Calculated properties

A Zr atom (in C3H9NOZr; bonded to N and O, and to 3 O of the surface) of the adsorbed product of the step (O)2Zr(NEtMe)2* + H2O → (O)2Zr(NEtMe)(OH)* + HNEtMe (earlier: Zr(NEtMe)4 binds at O-H and loses NEtMe as HNEtMe, then the grafted group loses NEtMe as HNEtMe to another O-H) on hydroxylated monoclinic ZrO2(-111), with 4.5 bridging OH per nm² (coverage 0.75 per nm²) was studied in HSE06 ΔSCF on r2SCAN+rVV10 geometries (remark: its lab check passed, but had no case like this; the product may have lower forms; less sure for a transition metal in a compound), where its EB(Zr 3d5/2) − EB(substrate Zr 3d5/2) equals -0.73 eV.
Within RPBE//rev-vdW-DF2, the reaction AlH3I* → AlH2I* + H* on Al-terminated D023-ZrAl3(110) (remark: this method puts whole depositions too far uphill) is found to have a reaction energy E_rxn, non-interacting separate adsorbates of -0.27 eV.
Within rev-vdW-DF2, Bi_B–V_N complex in free-standing monolayer h-BN (remark: depends on the cell's size; a lower bound, as the guest's own compounds aren't counted; not checked against measurements) is found to have a neutral defect formation energy under B-rich conditions, with μ_Bi referenced to solid Bi of 6.77 eV and a neutral defect formation energy under N-rich conditions, with μ_Bi referenced to solid Bi of 6.77 eV.
Within r2SCAN+rVV10, the band of the symmetric C-H stretch of CH3 bonded to Pt (3 modes per cell) at the reacting site after the step Pt(MeCp)Me3 → C9H15Pt* + H* (Pt(MeCp)Me3 dissociates at a C-H bond of the ring's methyl) on Ir(111) + 1/4 ML O (fcc hollows, 2×2) (1.0 nm² cell) (remark: such values missed their lab check in r2SCAN+rVV10; the product may have lower forms) is found to have a lowest harmonic normal-mode frequency within the band of 2998 cm⁻¹ and an upper end of the band's harmonic frequency range of 3024 cm⁻¹.
Within rev-vdW-DF2//r2SCAN+rVV10, 4H-SiC(0001):H (1 ML H on the top Si layer) after substitution of 9.2 H nm⁻² by I (0.98 nm² cell) (remark: a rebuilt layer, which a real surface needn't reach; on the hexagonally stacked one of this polytype's two terraces; r2SCAN+rVV10 missed its lab check on level shifts) is found to have a ΔE_vac vs. the unmodified surface (referenced to the potential deep in the slab) of 0.68 eV.
Within r2SCAN + T-matrix and Boltzmann transport, Pt on In's site in ZnInGaO4 [R3m] (ordered model, charge +1, no free-carrier scattering, 1e20 defects/cm³) (remark: this method missed its lab check on dopants that give free carriers; the defect's scattering is probably a little low; the real, disordered material conducts heat much less well) is found to have a κL ∥ c at 300 K of 16.1 W m-1 K-1.
Within optB88-vdW//rev-vdW-DF2, SiCl₃OH* dissociation to SiCl₃* and OH* on the Si-terminated Mo₃Si(110) surface at a precoverage of 11.8 O nm⁻² (1.35 nm² cell) (remark: the same calculation in rev-vdW-DF2 missed its lab check on clean surfaces' barriers; the layer has a lower arrangement that the search missed; the surface itself rearranges; only an estimate, as no saddle converged) is found to have an apparent activation energy relative to the gas-phase reactant of 0.83 eV and a transition-state energy relative to that on the clean surface, both referenced to the gas phase of 1.21 eV.
Within HSE06, a rhodium dopant on a lanthanum site (Rh_La) in rhombohedral lanthanum aluminate [No. 167] is found to have a full width at half maximum of the emission band at 300 K for electron capture at charge 0 of 0.83 eV.
An ordered monolayer of the sulfonic acid C18H38O3S (R-SO3H → RSO3* + ½ H2, R = octadecyl) on pristine Al(111) (4.15 molecules per nm², 2 per cell) was studied in rev-vdW-DF2 (remark: this kind of calculation missed its lab check; such changes were mostly too negative; a thicker slab binds a little more weakly), where its change in work function after coating (Δφ) equals -1.07 eV.
An yttrium–carbon defect pair (Y_Al–C_O) in alpha-alumina (charge +1, spin 1/2, about C1 symmetry, nucleus: O with 3 Al at 1.83 to 2.12 Å and 1 Y at 2.22 Å, 2.57 Å from the atom with the most spin) was studied in HSE06 (remark: a lower, rearranged state exists), where its smallest-magnitude principal value of the ¹⁷O hyperfine tensor equals -8.89 MHz, its intermediate-magnitude principal value of the ¹⁷O hyperfine tensor equals -9.03 MHz, its largest-magnitude principal value of the ¹⁷O hyperfine tensor equals -30.3 MHz and its core-polarization contribution to the ¹⁷O isotropic hyperfine coupling constant equals 5.33 MHz.
A zirconium–scandium defect pair (Zr_Al–Sc_Al) in aluminum nitride (AlN) (charge +1, atom: Sc with 5 N at 2.02 to 2.80 Å, part of the defect) was studied in HSE06 ΔSCF on r2SCAN geometries (remark: such values missed their lab check, which had only other elements), where its Sc 2p XPS chemical shift vs. Sc on the Al site (q = 0) equals 0.51 eV.
The reaction O-Ni(acac)* + H2O → O-Ni(OH)* + Hacac (co-reactant's ligand exchange; following O-H* + Ni(acac)2 → O-Ni(acac)* + Hacac; the grafted Ni is bonded to one O and one OH of the surface) on α-cristobalite SiO₂(101) with 4.9 single Si-OH groups per nm² (1.63 nm² cell) was studied in r2SCAN+rVV10 (remark: the saddle may be that of another motion), where its TS bond length of the longer of the two Ni–O bonds that are cleaved equals 2.12 Å and its minimum possible magnitude of the imaginary frequency at the saddle point equals 311 cm⁻¹.
Within PW6B95-D3(BJ)//ωB97X-D3(BJ), the prereaction complex for the ligand exchange IrH(CO)₄(g) + Zn(C₂H₅)₂(g) → Ir(C₂H₅)(CO)₄(g) + ZnH(C₂H₅)(g) (singlet) (remark: not checked against measurements) is found to have a H_rel (298 K, separated reactants as zero) of -17.1 kJ/mol.
the Nb monomer at an A step (square microfacet) on Os(0001) was studied in PBEsol (remark: the same calculation in r2SCAN+rVV10 missed its lab check on barriers), where its activation energy for adatom hopping on the upper terrace equals 0.554 eV, its hop barrier for an adatom attached at the step's foot, moving along the step equals 1.144 eV, its step-down diffusion barrier via the hopping mechanism, relative to the upper-edge site equals 1.069 eV, its EES (hopping), descent saddle relative to terrace saddle equals 0.710 eV, its Eex for descent of the step (from the upper edge) equals 0.934 eV and its Ehrlich–Schwoebel barrier for exchange (step-descent saddle energy minus terrace saddle energy) equals 0.575 eV.
Within r2SCAN on HSE06 geometries, an iridium dopant on a titanium site (Ir_Ti) in rutile (titanium dioxide) (charge 0, spin 1/2, about C2h symmetry, nucleus: O with 3 Ti at 1.94 to 1.99 Å, 4.08 Å from the atom with the most spin, mean of 4 alike) is found to have a CQ(¹⁷O) of 1.34 MHz and a spin-up minus spin-down electron count in the atom's Voronoi cell of 0.004 electrons.
Within PBEsol on r2SCAN geometries, an K atom inserted into amorphous SnO₂ (charge +1, Fermi level at mid-gap, mean over cells' lowest sites) (remark: not checked against measurements; a learned potential made the glass) is found to have a heat of solution relative to bulk K of -2.93 eV and a dissolution energy with respect to a free K atom of -3.85 eV.
Mo on Al's site near the interface of amorphous Al2O3 on monolayer MoS2 (5.0 Å into the amorphous Al2O3 from interface 1, at a site bonded to 4 O, Fermi level at the VBM of monolayer MoS2, against bcc Mo and fcc Al) was studied in r2SCAN+rVV10 (remark: one site in one model; includes a wider rearrangement of the stack; not converged with the cell's size; not checked against measurements), where its defect formation energy E_f for q = +3 equals 1.85 eV and its defect formation energy E_f for q = +1 equals 2.86 eV.
Within r2SCAN + Landauer transport, W on the Co site at the Σ3 (112)[1-10] symmetric tilt GB in CaF₂-type CoSi₂ (0.96 solute atoms per nm²) (remark: this method missed its lab check on pure metals' clean boundaries; may not be converged) is found to have a solute contribution to the specific grain boundary resistance of 0.37 fΩ m², an area-specific resistance of 2.08 fΩ m², a mean electron reflection probability of 62.8 % and a ballistic Landauer conductance per unit area of 0.3019 ×10¹⁵ S/m².
Within DD-RSH-CAM, a silver dopant on a germanium site (Ag_Ge) in cristobalite-like germanium diselenide [No. 122] (remark: this charge state isn't settled) is found to have a shortest Ag–Se separation, defect charge -3 of 2.64 Å and a distance of the Ag atom from the lattice site, charge -3 of 0.02 Å.
A C atom (bonded to 2 H and 2 C; C-C 1.52 Å) of intact adsorbed BuSH on pristine W(110) (coverage 0.88 per nm²) was studied in RPBE ΔSCF on r2SCAN+rVV10 geometries (remark: its lab check passed, but had no case like this; at best metastable, as a reacted form is lower; the hole is probably overscreened in this small cell; a charge-transfer final state, so the main line may lie higher), where its C 1s core-level binding energy (CLBE, Fermi-level reference, aligned to one measured peak) equals 285.10 eV.
A manganese dopant on a zinc site (Mn_Zn) in zinc oxide (ZnO) (charge 0, spin 5/2, about C3v symmetry, nucleus: Mn with 4 O at 2.03 to 2.04 Å, part of the defect and with the most spin) was studied in PBEsol on HSE06 geometries (remark: transition-metal guests' couplings missed their lab check; the orbital term is left out, and may be large), where its isotropic ⁵⁵Mn HFC a_iso equals -110 MHz and its ⁵⁵Mn anisotropic hyperfine coupling b (A∥ = a + 2b) equals 0.12 MHz.
an O vacancy near the interface of amorphous La2O3 on amorphous HfO2 (0.5 Å into the amorphous HfO2 from interface 1, total charge 0, reaction: the O vacancy + H2 → 2 H on its cations) was studied in RPBE (remark: one path at one site in one model; may include a change elsewhere in the stack; a lower spin state wasn't relaxed; not checked against measurements), where its activation energy of the reverse reaction equals 3.20 eV.
An O atom (bonded to 1 In and 2 Ga; 3.62 Å from the defect) at an O vacancy (charge 0; the missing O was bonded to 3 Ga; nearest metals Ga at 1.5 Å, Ga at 1.6 Å, Ga at 2.6 Å, In at 3.1 Å and Ga at 3.4 Å) in amorphous indium gallium oxide with an atomic In:Ga ratio of 1:2 was studied in HSE06 on r2SCAN geometries (remark: such values missed their lab check; a learned potential made the glass), where its ¹⁷O quadrupolar coupling constant C_Q equals 6.68 MHz.
Mg_S in free-standing monolayer 2H-WS₂ was studied in dielectric-dependent range-separated hybrid r2SCAN (remark: such values missed their lab check), where its (0/1−) charge transition level above the VBM equals 2.29 eV, its (0/1−) charge transition level below the CBM equals 0.63 eV and its vacuum-referenced (0/-1) charge transition level equals -4.14 eV.
A Si atom (bonded to 4 C at 1.78 to 1.93 Å; 2.3 Å from the defect's centre; 4.4 Å into the 4H-SiC from the interface at the Si face (0001) of 4H-SiC) at a Si vacancy (charge -2; 5.8 Å into the 4H-SiC from the interface at the Si face (0001) of 4H-SiC) in a stack of SiO2 on the polar faces of 4H-SiC was studied in HSE06 ΔSCF (remark: atoms' shifts narrowly missed their lab check; one small model of the interface; the frozen core made Si's shifts 12% too large in test molecules), where its defect-induced shift in the Si 2p binding energy of the same atom equals 0.01 eV.
Within RPBE//rev-vdW-DF2, adsorbed SiCl₄ on tetragonal WSi₂(112) (Si termination, 18.5 W/nm² preadsorbed) (1.24 nm² cell) (remark: the same calculation in rev-vdW-DF2 missed its lab check on clean surfaces; an adsorbed state may be short-lived; it may split as it lands; the layer is metastable) is found to have an E_ads (negative if bound) of -0.41 eV.
Within r2SCAN ΔSCF on HSE06 geometries, an O atom (bonded to 3 Al at 1.76 to 1.92 Å; 2.5 Å from the defect's centre; 3.7 Å into the amorphous Al2O3 from the other interface) at interstitial H (charge -1; 5.4 Å into the amorphous Al2O3 from the interface) in a stack of amorphous Al2O3 on amorphous SiO2 (remark: atoms' shifts narrowly missed their lab check; one small model of the interface; includes a wider rearrangement of the stack; atoms move off their sites) is found to have a core-level shift (CLS) of O 1s from its mean binding energy inside the pristine (defect-free) amorphous Al₂O₃ of -0.85 eV.
Within RPBE//r2SCAN+rVV10, the etch step (*N)2(*NH)SiF + HF(g) + HF(g) → (*N)(*NH)SiF2 + *NH + HF(g) (HF breaking the Si-N back bond (to *N), with a second HF as the proton's relay) on amorphous Si₃N₄ with surface concentrations [F] = 4.3 nm⁻² and [NH] = 4.3 nm⁻² (at the Si that starts bonded to F at 1.59, N at 1.69, N at 1.80 and N at 1.84 Å, whose 1.80 Å bond breaks, 1.16 nm² cell) (remark: not checked against measurements; a ligand bridges two atoms, which the equation doesn't show; its edge-sharing tetrahedra may be unusually reactive; one patch of a glass that a learned potential made; one site of one small amorphous model; the surface is metastable, as it has a lower form) is found to have a ΔE (separated reactants → separated products) of 0.28 eV.
Within r2SCAN+rVV10 with PBEsol's Born charges and ε∞, a perovskite BaZrO₃ supercell of 8 formula units with 1 Ba replaced by Bi and another 1 by Li (lowest arrangement found, stress-free, space group P4mm, pseudocubic axes a ≤ b ≤ c, single domain at 0 K and fixed strain) (remark: this method missed its lab check; the cell is polar, so this may be a frozen ferroelectric's response) is found to have a Tr(ε_static)/3 of 33.2, a static dielectric constant ε0 in the a direction of 34.2, a static permittivity in the b direction of 34.2 and a zero-frequency relative permittivity for E ∥ c of 31.2.
A tin dopant on a gallium site (Sn_Ga) in ordered Ga₀.₇₅Al₀.₂₅P [No. 215] (an ordered alloy) was studied in DD-RSH-CAM (remark: this charge state isn't settled), where its shortest Sn–P separation, defect charge +1 equals 2.48 Å, its distance of the Sn atom from the lattice site, charge +1 equals 0.00 Å, its shortest Sn–P separation, defect charge 0 equals 2.48 Å and its distance of the Sn atom from the lattice site, charge 0 equals 0.03 Å.
Within RPBE//r2SCAN+rVV10, the etch step (*Si)2(*SiF)SiF + Cl(g) → (*Si)2SiClF + *SiF• (Cl• breaking the Si-Si dimer bond) on Si(100)-(2×1), with one F on each dimer atom (1.18 nm² cell) (remark: not checked against measurements; without the halogen atom's spin-orbit coupling) is found to have a ΔE_rxn (separated reactants → product) of -1.69 eV.
Within B3LYP-D4/C-PCM, the first TS of the aqueous In(OH)₂(H₂O)-PH₂ + HF reaction (In-P bond breaking, cluster model of InP) (1 further explicit water, etchant at 1 mol/L, a path on which the metal first binds the new group; at this point: H transfer) is found to have an In–P(leaving group) distance of 2.542 Å and an abs(ν_imag) of 742 cm⁻¹.